At the PBEsol level, a nanosheet of Hf₂TiSe₆ (uniaxial strain of +1% in the sheet plane, transverse to the shortest primitive vector) (remark: doubtful) shows a density of electronic states g(E) within roughly 0.2 eV on either side of the Fermi level of 0.113 states/eV per atom.

According to PBE+D3, CdHgAsCl (P3m1, trigonal) (under 1 GPa) has a density of electronic states g(E) within roughly 0.2 eV on either side of the Fermi level of 0.162 states/eV per atom.